DFT results

When Rb2TlTb3S6 (space group C2/m) is calculated with HSE06, the calculated band gap is 3.05 eV.
We ran HSE06 on neutral C at an interstitial site (Cᵢ) in tetragonal Pd₃Pt₄Ru (space group I4/mmm) (calculated in a cell of 32 atoms) and found that its density of states within about 0.4 eV of the Fermi energy is 0.963 states/eV per atom.
When a Ga-on-Sn substitution (GaSn) (site 1 of 2) in trigonal PtSn₂HfSe₈ (space group P3m1) (sublattice concentration 1/6) is calculated with HSE06+D3(BJ), the calculated ε(lowest unoccupied) − ε(highest occupied) is 0.000 eV.
We ran HSE06 on neutral antisite Sb on the Al sublattice (SbAl) (next to 2 As and 2 Sb) in tetragonal Al₃AsSb₂ (space group I-4m2) (54 atoms per supercell, pure elements as reference) (remark: doubtful: it includes the strain energy of another functional's geometry) and found that its formation energy is 2.11 eV.